First-principles data

At the r2SCAN level, monoclinic FeAs₄ (iron arsenide) (space group C2/m, no. 12) (temperature: 300 K) shows a lattice thermal conductivity along the a axis within a single 100 nm grain of 14 W/mK, a lattice thermal conductivity κL of an individual 100 nm crystallite along the b axis of 16 W/mK and a single-grain lattice thermal conductivity κl (c axis, 100 nm grain) of 11 W/mK.

At the r2SCAN+U level, monoclinic Li₂FeF₅ (lithium iron fluoride) (space group C2/c, no. 15) (temperature: 300 K) shows a lattice thermal conductivity along the a axis within a single 100 nm grain of 1.6 W/mK, a lattice thermal conductivity κL of an individual 100 nm crystallite along the b axis of 1.9 W/mK and a single-grain lattice thermal conductivity κl (c axis, 100 nm grain) of 2.3 W/mK.